Compound & Symmetry & Method & Density of states within about 0.2 eV of the Fermi energy [states/eV per atom] & DOS spin polarization near E_F [%] & Largest single-site spin moment (m_max) [μ_B] \\
\hline
VSTe & P-3m1 & PBE+D3(BJ) & 0.606 & -15.11 & 0.563 \\